DFT results

Formula & Case & Method & Remark & Result \\
\hline
bare monoclinic HfO2(-111) & C atom (bonded to 3 H and Si; one of 3 alike) of intact adsorbed SiHMe3, coverage 0.76 per nm² & r2SCAN ΔSCF on r2SCAN+rVV10 geometries & its lab check passed, but had no case like this & C 1s binding energy (referenced to the vacuum level of the adsorbate-free surface, calibrated to one measured line) 289.75 eV \\
gas-phase dissociation La(SiMe3)Cl2⁻ (rearranged) → LaCl2 + SiMe3⁻ & - & ωB97M-V//ωB97X-D3(BJ) & not checked against measurements & dissociation energy D_0 2.68 eV \\
V_O with added Se near the a-SiO$_2$/a-InGaZnO$_4$ interface & 1.3 Å into the a-InGaZnO$_4$ from interface 1 & HSE06 hybrid DFT & one site in one model; this method missed its lab check & isotropic Se-77 hyperfine coupling constant of the atom with the largest spin density, charge state +1 85.3 MHz \\
amorphous InGaZnO$_4$ with 6.9 OH/nm² & reaction O-SiCl3* + H2O → O-SiCl2(OH)* + HCl (co-reactant's ligand exchange; following O-H* + SiCl4 → O-SiCl3* + HCl; the grafted Si is bonded to one O of the surface), 1.16 nm² supercell & transition-state theory on rev-vdW-DF2//r2SCAN+rVV10 & r2SCAN+rVV10 missed its lab check on barriers; a lower path may exist; one patch of a glass that a learned potential made & lg(r/s⁻¹) per free surface site, gas → TS, 1 Torr, 100 °C -6.3; lg(r/s⁻¹) per free surface site, gas → TS, 1 Torr, 200 °C -4.8; lg(r/s⁻¹) per free surface site, gas → TS, 1 Torr, 300 °C -3.8; lg(r/s⁻¹) per free surface site, gas → TS, 1 Torr, 400 °C -3.1; log10 of the surface reaction rate constant in s⁻¹, starting from the adsorbed state, at 100 °C -4.3; log10 of the surface reaction rate constant in s⁻¹, starting from the adsorbed state, at 200 °C -0.8 \\